DFT results

1. orthorhombic InGa₂N₃(010) surface (Imm2, #44), 20.0 Å thick layer: HSE06@PBE EA 4.97 eV
2. breithauptite (NiSb) (P6₃/mmc, #194), (101̄0) surface, 3.4 Å thick layer: DFT (PBE) average nearest-neighbor distance 2.559 angstrom, z_max − z_min of the slab's atomic positions 1.942 angstrom, shortest interatomic distance 2.559 angstrom
3. MnS2 (Fd-3m), (001) surface, 4.7 Å film: DFT (PBEsol) average nearest-neighbor distance 2.156 angstrom, z_max − z_min of the slab's atomic positions 2.836 angstrom, shortest interatomic distance 2.130 angstrom
4. zinc-blende InP (F-43m), (110) surface, 10.5 Å film: PBE0@PBE calculated lowest direct band-gap energy E_dir 2.279 eV; vs observed: bulk InP (sphalerite, F-43m): band gap 1.3 eV
5. Ga₂SeS, freestanding sheet: DFT (PBEsol) a-axis lattice constant 3.681 angstrom, unit-cell parameter b 9.787 angstrom, average nearest-neighbor distance 2.396 angstrom, thickness excluding van der Waals radii 3.107 angstrom, average nearest-neighbor distance around Ga (CN = 4) 2.428 angstrom
6. In, (001) film, about 13 Å thick, with Pd for the outermost In: DFT (PBEsol) calculated band gap 0.00 eV
7. HfPtS4 (P2/m), sheet, 1 layer: PBE+D3(BJ) (remark: doubtful: the cell's symmetry or starting geometry may have kept it from a lower structure) directional harmonic mean hole mass ⟨1/m_h*⟩⁻¹ 0.695 mₑ
8. Pb2SSe (P3m1): DFT (PBEsol) a-axis lattice constant 5.045 angstrom, c-axis lattice parameter 6.021 angstrom, density 6.575 g/cm3, average nearest-neighbor distance 2.913 angstrom, shortest interatomic distance 2.913 angstrom